DFT results

[r2SCAN ΔSCF] InGaZnO₄ in the amorphous phase, O atom (neighbours Ga at 1.80 Å (which has 4 O), Ga at 1.92 Å (5 O), In at 2.05 Å (6 O); 3.41 Å from the defect) at an O vacancy (charge +2; the missing O was bonded to 2 Ga and 1 Zn; nearest metals Ga at 2.3 Å, Zn at 2.6 Å, Ga at 3.0 Å, Ga at 3.4 Å and Zn at 3.4 Å) (remark: not checked against measurements; a learned potential made the glass; without the cell's charged background, about 0.2 eV higher per unit of positive charge): O 1s core-level binding energy shift relative to the O average in the defect-free film = -0.37 eV